DFT results

Crystal & Symmetry & System & Theory & Result \\
\hline
TeSe$_{2}$ & C2/m & sheet, 1L & r2SCAN+D3(BJ) & electron affinity 3.79 eV \\
EuIn$_{4}$ (100) & C2/m & 11.1 Å thick & HSE06 & density of states within about 0.2 eV of the Fermi level 0.366 states/eV per atom; spin polarisation near the Fermi level 3.34 %; largest spin moment on one atom 7.003 μB \\